Simulation summary

V2GaC(10-10) covered by Cr2AlC(10-10) was studied in r2SCAN+rVV10, where its work of separation (WoS) equals 4.83 J/m², its minimum interfacial distance equals 1.95 angstrom and its contact potential V_c equals 0.0801 eV.
I4/mmm Ba4Sb2O(001) on Fd-3m C(100) was studied in r2SCAN+rVV10, where its work of separation (WoS) equals 1.53 J/m² and its minimum interfacial distance equals 2.22 angstrom.
YPtSb(110) covered by SnTe(110) was studied in r2SCAN+rVV10, where its work of separation (WoS) equals 1.55 J/m², its minimum interfacial distance equals 2.79 angstrom and its interface dipole Δ equals 0.541 eV.
HfNBr/GaSe bilayer was studied in HSE06 with r2SCAN's spin-orbit shift, where its calculated band gap E_g of GaSe equals 2.98 eV and its calculated band gap E_g of HfNBr equals 2.97 eV.
a Ru(0001) coating on Ta-ended TaN(0001) (ε-TaN structure) was studied in r2SCAN+rVV10, where its interfacial cleavage energy equals 6.40 J/m², its work of adhesion (limited to the metal's work of cohesion) equals 6.40 J/m², its contact angle (CA) equals 13.3 ° and its interface spacing equals 1.94 angstrom.
Within r2SCAN+rVV10 with HSE06 band edges, an Ag2F(10-10) contact to CaMg2As2(10-11) (remark: this method failed a lab check: a barrier's change between two metals on one substrate) is found to have a Φ_Bn of 1.57 eV and a Φ_Bp of 0.269 eV.
Within r2SCAN+rVV10, InPS4(100) covered by Ta(110) is found to have a minimum interfacial distance of 2.40 angstrom and an interface dipole Δ of -0.438 eV.
a Ni2Si(100) contact to CuAlTe2(110) was studied in r2SCAN+rVV10 with HSE06 band edges (remark: this method failed a lab check: a barrier's change between two metals on one substrate), where its Φ_Bn equals 1.36 eV and its Φ_Bp equals 0.752 eV.
Within r2SCAN+rVV10 with HSE06 band edges, phosphorene/HfS2 bilayer (remark: this method failed a lab check: barrier for holes) is found to have a valence band offset ΔE_v (positive if lower in phosphorene) of -1.40 eV.
AlInP2(100) [zincblende (110)] covered by V2GaC(0001) was studied in r2SCAN+rVV10, where its minimum interfacial distance equals 2.30 angstrom and its interface dipole Δ equals 0.596 eV.
Ia-3 AgSbF6(110) on P-4m2 InGaP2(112) [zincblende (110)] was studied in r2SCAN+rVV10 with HSE06 band edges, where its valence band offset ΔE_v (positive if lower in InGaP2) equals -2.17 eV and its conduction band offset ΔE_c (positive if lower in InGaP2) equals -0.610 eV.
Within r2SCAN+rVV10 with HSE06 band edges, the Ca3SiO(110)/Pb3O4(110) interface is found to have a valence band offset ΔE_v (positive if lower in Pb3O4) of 1.70 eV and a conduction band offset ΔE_c (positive if lower in Pb3O4) of 0.509 eV.
Within r2SCAN+rVV10 with HSE06 band edges, the InGaN2(010) [wurtzite (10-10)]/InPO4(011) interface, fit 2 is found to have a valence band offset ΔE_v (positive if lower in InPO4) of 1.25 eV and a conduction band offset ΔE_c (positive if lower in InPO4) of -1.68 eV.
WS2/MoTe2 bilayer was studied in r2SCAN+rVV10 with HSE06 band edges, where its conduction band offset ΔE_c (positive if lower in MoTe2) equals -0.0616 eV.
In2 P2 Sr1 (space group P63/mmc, #194) was studied in r2SCAN+rVV10, where its net magnetic moment μ equals 0.00 μ_B/atom.
Fd-3m Si(111) on I41/a CaMoO4(101), fit 4 was studied in r2SCAN+rVV10 with HSE06 band edges, where its valence band offset ΔE_v (positive if lower in CaMoO4) equals 3.74 eV and its conduction band offset ΔE_c (positive if lower in CaMoO4) equals 0.0388 eV.
a TaP(001) contact to monoclinic ZrO2(11-1) was studied in r2SCAN+rVV10 with HSE06 band edges (remark: this method failed a lab check: a barrier's change between two metals on one substrate), where its Φ_Bn equals 1.02 eV and its Φ_Bp equals 4.18 eV.
trigonal Si3N4(10-10) covered by LiNbO2(0001) was studied in r2SCAN+rVV10, where its work of separation (WoS) equals 2.24 J/m², its minimum interfacial distance equals 1.64 angstrom and its interface dipole Δ equals -1.98 eV.
Within r2SCAN+rVV10, rhombohedral Al2O3(01-12) covered by Ca2Sn(100) is found to have a work of separation (WoS) of 1.20 J/m², a minimum interfacial distance of 2.21 angstrom and an interface dipole Δ of -0.630 eV.
AlSb(110) covered by Rb2O(100) was studied in r2SCAN+rVV10, where its work of separation (WoS) equals 0.330 J/m², its minimum interfacial distance equals 3.60 angstrom and its interface dipole Δ equals -2.75 eV.
Within r2SCAN, Ni9 P5 Sr1 (space group P63/mmc, #194) is found to have a B_0 of 172 GPa.
Mg(10-10) covered by Y2BiO2(103) was studied in r2SCAN+rVV10, where its work of separation (WoS) equals 1.09 J/m², its minimum interfacial distance equals 1.97 angstrom and its contact potential V_c equals 0.228 eV.
Within r2SCAN+rVV10, perovskite CaSnO3(001) covered by Mg(0001), fit 3 is found to have a minimum interfacial distance of 1.90 angstrom and an interface dipole Δ of 0.681 eV.
Within r2SCAN, Pd13Au3 (space group Amm2) is found to have a crystal density of 13.26 g/cm3, an energy relative to the most stable decomposition products of 11 meV atom⁻¹, a cohesive energy of 3.99 eV atom⁻¹ and a N(E_F) of 1.27 per eV per atom.